[RPBE//rev-vdW-DF2] NH3* + Cl* → NH2* + HCl* on Rh(111) predosed to 6.0 Cl per nm², slab area 1.01 × 10⁻¹⁴ cm² per cell (remark: not checked against measurements): reaction energy (each species adsorbed separately) = 1.41 eV
[r²SCAN] amorphous-phase InGaZnO4, Ga atom (bonded to 4 O; 2.75 Å from the defect) at an O vacancy holding one H (charge +1; as H on metal; the missing O was bonded to 1 In, 1 Ga and 1 Zn; nearest metals Zn at 2.0 Å, Ga at 2.0 Å, In at 2.5 Å, Ga at 2.7 Å and Ga at 3.1 Å) (remark: not checked against measurements; a learned potential made the glass; without the cell's charged background, about 0.2 eV higher per unit of positive charge; with the core hole its sign may differ): initial-state Ga 1s binding-energy shift (relative to its element's mean in the defect-free film) = 0.09 eV, initial-state Ga 1s binding-energy shift (relative to the same atom without the defect) = 0.01 eV
[r2SCAN+rVV10] clean p(2×2)-reconstructed Si(100) surface with asymmetric (buckled) dimers after uptake of 16.9 F atoms/nm², periodic surface cell, 1.18 nm² in area (remark: a rebuilt layer, which a real surface needn't reach): number of broken back bonds in the cell = 8
[ωB97M-V//ωB97X-D3(BJ)] gas-phase dissociation In(hmds)⁺ → In + hmds⁺ (rearranged), hmds: bis(trimethylsilyl)amido (remark: not checked against measurements): dissociation energy at 0 K = 1.43 eV